Simulation summary

| compound | space group | theory | softest optical mode frequency at q = 0 (negative if unstable) [cm-1] |
|---|---|---|---|
| Zn$_{2}$Si | No. 225 | DFT-r2SCAN | 135.7 |